Calculated properties

Calculations on In3GaP3Sb in Amm2 with MACE-MPA-0 (machine-learned potential) (remark: without LO-TO splitting) yield a highest zone-center phonon frequency of 316 cm⁻¹. With GGA-PBEsol, we obtain for Co₂Fe₃ in No. 15 (remark: without LO-TO splitting) a highest zone-center phonon frequency of 330 cm⁻¹. With PET-OMAD-S (machine-learned potential), we obtain for BiCdRbBr₆ in No. 149 (on the lattice of CsCdBiBr6) a bulk modulus of 9 GPa. With SOGGA, we obtain for ordered Ba₀.₅Sr₀.₅Co₂P₄ in No. 123 (at 12 GPa) a density of states within about 0.4 eV of the Fermi level of 0.520 states/eV per atom.